{"compound": "Cd6BeS7", "space_group": "R3m", "method": "PET-MAD-S 1.6 (machine-learned potential)", "G_VRH [GPa]": 12.80, "Hill Young's modulus EH [GPa]": 35.93, "stiffness matrix element C11 [GPa]": 74.19, "stiffness matrix element C12 [GPa]": 55.84, "stiffness matrix element C13 [GPa]": 46.11, "stiffness matrix element C33 [GPa]": 116.5}
{"compound": "Zr₄N₄At₃Br", "space_group": "Fmm2, No. 42", "method": "DD-PBE0", "calculated minimum direct energy gap [eV]": 1.824}
{"compound": "BaAlGaSiSe6", "space_group": "P1", "method": "DFT (LDA)", "energy of mixing ΔE_mix (reference states: BaGa₂SiSe₆ and BaAl₂SiSe₆, both in space group P1) [meV per atom]": 1.367}
{"compound": "La2IrCuC", "space_group": "P4/mmm", "method": "HISS", "cell volume per atom [Å³ per atom]": 21.8}
{"compound": "ThK₂IBr₅", "space_group": "Cm, No. 8", "method": "rVV10", "cell volume per atom [Å³ per atom]": 40.3}
{"compound": "CdMgO₂", "space_group": "I-42d, No. 122", "method": "DFT-PBEsol", "longitudinal sound velocity vl (polycrystalline) [km/s]": 5.465, "S-wave velocity of the polycrystalline material [km/s]": 2.426, "Debye temperature from elastic wave velocities [K]": 339.7}
{"compound": "ZnMg₄Se₅", "space_group": "R3m, No. 160", "system": "at a pressure of 3 GPa", "method": "hybrid DFT (HSE06)", "calculated minimum direct energy gap [eV]": 3.208}
{"compound": "PbCu₂BeTe₄", "space_group": "I-4, No. 82", "method": "DFT-PBEsol", "bulk modulus B [GPa]": 53}